First-principles data

Formula	Symmetry	Method	Result
cubic NaBi2TaO6	Pa-3, cubic	r²SCAN	crystallographic density D_x 7.55 g/cm3; E_hull (compound itself excluded from the hull) 59 meV per atom; cohesive energy of the solid 5.10 eV per atom
rhombohedral PdBe2	R-3m, rhombohedral	r²SCAN	crystallographic density D_x 6.90 g/cm3; E_hull (compound itself excluded from the hull) 39 meV per atom; cohesive energy of the solid 4.31 eV per atom; DOS at E_F 0.30 per eV per atom